Computed values

Ge2Sb2Se5 (P-3m1), sheet, 1 layer
functional: r2SCAN+rVV10
ΔE_f: -0.2 eV/atom

Ag2IrCu21 (P2/m)
functional: GGA-PBEsol
ΔE_f: 0.1 eV/atom

BC2V6 (R-3)
functional: r²SCAN
ΔE_f: -0.5 eV/atom

Sr2NiGe (R3m)
functional: DFT-LDA
remark: doubtful: it includes the strain energy of another functional's geometry
ΔE_f: -0.4 eV/atom

HfMo2Ga2 (P4/mbm)
functional: GGA-PBEsol
ΔE_f: -0.3 eV/atom

KScSeTe (R3m)
functional: r²SCAN
ΔE_f: -1.7 eV/atom

Cu2SiSe3 (Imm2)
functional: HSE
remark: doubtful: it includes the strain energy of another functional's geometry
ΔE_f: -0.4 eV/atom

CoSe (R-3m), sheet, 1 layer
functional: r2SCAN+rVV10
ΔE_f: 0.0 eV/atom

KMgSbBr6 (P312)
functional: GGA-PBEsol
ΔE_f: -1.3 eV/atom

ZrAu2Ga (Fm-3m)
functional: PET-MAD-S 1.6 (machine-learned potential)
ΔE_f: -0.5 eV/atom

SrPt2SnAs (P21/m)
functional: rMS-RPBEl
remark: doubtful: it includes the strain energy of another functional's geometry
ΔE_f: -0.8 eV/atom

Ta4NbV2 (P21/m)
functional: WC
remark: doubtful: it includes the strain energy of another functional's geometry
ΔE_f: 0.0 eV/atom

KClF2 (R-3m)
functional: HSE
ΔE_f: -1.7 eV/atom

HfTi2Ru2NiGa2Al (Amm2)
functional: AM05
ΔE_f: -0.6 eV/atom

SrPb2Te2Se (C2/m)
functional: r²SCAN
ΔE_f: -1.1 eV/atom

CdZn2HgSTe3 (Amm2)
functional: HSE
ΔE_f: -0.5 eV/atom